Within DFT-r2SCAN, orthorhombic Ca₆PdSb₂Au₃ (space group Immm, orthorhombic) is found to have an average volume per atom of 25.3 Å^3/atom.
tetragonal Ga₄PAsSb₂ (space group I-4, tetragonal) was studied in BEEF-vdW, where its average volume per atom equals 26.2 Å^3/atom.
orthorhombic Zn₅TeSe₄ (space group Immm, orthorhombic) was studied in r²SCAN+D3(BJ), where its average volume per atom equals 19.4 Å^3/atom.
rhombohedral Cs₂RbWO₃F₃ (space group R3, rhombohedral) was studied in DFT-r2SCAN (remark: doubtful: the cells may differ in a second way, such as a distortion that only some of them made, so their differences needn't come from the stated change), where its average volume per atom equals 20.1 Å^3/atom.
Within DFT-HSE06, hexagonal AgAu₂Al (space group P6₃/mmc, hexagonal) is found to have an average volume per atom of 17.9 Å^3/atom.
tetragonal Cs₆Au₄BrCl (space group I4/mmm, tetragonal) was studied in rev-vdW-DF2, where its average volume per atom equals 38.9 Å^3/atom.
Ta3WCN3 (space group Pm) was studied in DFT-PBEsol, where its average volume per atom equals 10.6 Å^3/atom.
Within r²SCAN+SOC, monoclinic Ag₂HgGaF₆ (space group C2/m, monoclinic) is found to have an average volume per atom of 13.5 Å^3/atom.